Calculated properties

Formula, Symmetry, System, Theory, Remark, Result
gas-phase dissociative ionization e⁻ + InMe(nPr) → InMe + nPr⁺ (rearranged) + 2 e⁻, -, -, ωB97M-V//ωB97X-D3(BJ), not checked against measurements, thermochemical threshold energy at 0 K 8.02 eV
one excess Ru atom in hydrogenated a-SiCN at 21 at.% H, -, mean of per-cell minimum-energy sites, DD-PBE0 on r2SCAN geometries, not checked against measurements; the glass is a bond-switching model; the guest binds to a flaw of the glass in some cells; an electronic state is unsure; charge or spin leaves the guest in some cells; inside a band, transition level above valence band (+4/+3) -0.62 eV
a 4-atom Co cluster on monolayer WSe2, -, "lowest form found, unreacted with the surface", r2SCAN+rVV10, this method missed its lab check; rests on an intact structure that is metastable against reacting with the surface, binding energy per atom against isolated adatoms (positive if bound) 0.76 eV; energy to detach one atom as an isolated adatom 1.25 eV; binding energy per atom against free atoms (positive if bound) 2.47 eV; energy to split into adsorbed clusters of 2 and 2 atoms 1.13 eV
one Cd atom on defect-free freestanding single-layer 1H-MoTe2, -, "adsorption site, 63-atom periodic sheet", r2SCAN+rVV10, -, highest filled level relative to the vacuum (on the atom's side) -5.11 eV; lowest empty level relative to the vacuum (on the atom's side) -3.93 eV
"amorphous mixed oxide of indium, gallium and zinc in the atomic proportions 3:1:1", -, "Ga atom (neighbours O at 1.79, 1.81 and 1.82 Å; nearest metal Zn at 2.89 Å; 1.99 Å from the defect) at an O vacancy (charge +1; the missing O was bonded to 2 In and 1 Ga; nearest metals In at 1.7 Å, Ga at 2.0 Å, In at 2.3 Å, In at 3.0 Å and In at 3.4 Å)", r²SCAN, a learned potential made the glass; it may ionize in a larger cell; this form is never the stable one in HSE06, net s spin on the atom (in its PAW sphere) 0.024 electrons; net p spin on the atom (in its PAW sphere) 0.045 electrons; net d spin on the atom (in its PAW sphere) 0.014 electrons
anation of [Y(H2O)8]³⁺ by H3SiO4⁻ in aqueous medium to yield [Y(H3SiO4)(H2O)7]²⁺ and H2O, -, "ligand, in any protonation state: silicate", PBE0-D3(BJ)/SMD//B3LYP-D4 with no outer waters, the same calculation in ωB97M-V/SMD missed its lab check; the method's mean absolute error on like measurements is 8.8 log units, log10 of the binding constant at 25 °C 12.7
rhombohedral GaInZnO4, R3m, "Fe incorporated on the In sublattice (Fe_{In}), ordered cell, 1 × 10²⁰ defects per cm³, each with charge +2 and 3 unpaired electrons, no phonon scattering by free carriers", r2SCAN + T-matrix and Boltzmann transport, "this method missed its lab check on dopants that give free carriers; leaves out scattering by the defect's spin or reorientation; the change in the bonds probably reaches beyond the atoms calculated; the real, disordered material conducts heat much less well", mean phonon-defect scattering rate from the mass change alone (0.5 THz) 0.0040 ns⁻¹; mean phonon-defect scattering rate from the mass change alone (1 THz) 0.059 ns⁻¹; mean phonon-defect scattering rate from the mass change alone (1.5 THz) 0.31 ns⁻¹; mean phonon-defect scattering rate from the mass change alone (2 THz) 0.76 ns⁻¹; mean phonon-defect scattering rate from the mass change alone (3 THz) 11 ns⁻¹; mean phonon-defect scattering rate from the mass change alone (4 THz) 15 ns⁻¹
a Si vacancy near the interface of Si3N4 on Si(001), -, "2.5 Å into the Si from interface 2, at a site bonded to 4 Si", HISS, one site in one model; includes a wider rearrangement of the stack; not converged with the cell's size; the same calculation in HSE06 missed its lab check, transition level above valence band of Si (0/-1) 1.38 eV
the reaction RhF6* + AlCl2* → RhF5* + AlCl2F* on Al/Rh-terminated RhAl(110), -, -, rev-vdW-DF2, this method puts whole depositions too far uphill, reaction energy (each species adsorbed separately) -3.94 eV
CH3CH(CH3)CHC(CH3)CH3 adsorbed on Ru(10-11), -, -, rev-vdW-DF2, -, zero-point energy change on adsorption -0.07 eV; net Bader charge on the adsorbate -0.23 e; work function change on adsorption (one adsorbate per 0.93 nm²) -1.16 eV; highest harmonic wavenumber of the adsorbate 3039 cm-1
"AlMe3 adsorbed on hydroxylated monoclinic HfO2(-111), with 2.3 terminal OH and 2.3 bridging OH per nm²", -, "molecular adsorption, coverage 0.76 nm⁻²", ωB97M-V//r2SCAN+rVV10, not checked against measurements, adsorption energy (against half a free Al2Me6 molecule) -1.67 eV
the reaction CCO* → CO* + C* on Ir(211), -, -, harmonic transition-state theory on rev-vdW-DF2, this method missed its lab check on barriers, "log10 of the forward rate constant in s⁻¹ (200 °C) 9.6; log10 of the forward rate constant in s⁻¹ (300 °C) 10.2; log10 of the forward rate constant in s⁻¹ (400 °C) 10.7; log10 of the backward rate constant in s⁻¹ (300 °C, per site at unit coverages) 0.4"
gas-phase dissociative electron attachment e⁻ + PCl2(OiPr) → PCl(OiPr)⁻ + Cl, -, -, ωB97M-V//ωB97X-D3(BJ), not checked against measurements, thermochemical threshold energy at 0 K 2.53 eV
"aqueous conversion of [YF4(H2O)3]⁻ (distorted capped trigonal prismatic, singlet) to [YF4(H2O)]⁻ (trigonal bipyramidal, singlet)", -, stoichiometry completed with H₂O(l), ωB97M-V/SMD//B3LYP-D4 with no outer waters, not checked against measurements, standard Gibbs energy change at 25 °C -6.2 kJ/mol
Pt(111) (clean surface), -, "reaction butanal → C4H7O* + H* (by C-H scission), surface cell area 1.07 nm²", optB88-vdW//r2SCAN+rVV10, not checked against measurements; its electronic state is in doubt, reaction energy (from the separated reactants to the adsorbed products) -1.47 eV
SiFI_ads → SiF_ads + I_ads on silicon-terminated NiSi2(111), -, -, r2SCAN+rVV10//rev-vdW-DF2, "the same calculation in rev-vdW-DF2 missed its lab check; no saddle, as the path falls straight to the products; the top lies below the separated reactants or products", energy of the proposed path's top above the adsorbed reactant -0.08 eV